Calculated properties

We ran WC on Cd2MgF6 [P-3m1] and found that its conduction-band effective mass is 0.45 m_e.